Compound & Space group & Functional & E_form of the lowest-energy stoichiometric antisite pair [eV] \\
\hline
RbSrBi & P4/nmm & r2SCAN+rVV10 & 1.27 \\
CuReO4 & P2/c & r²SCAN & 4.05 \\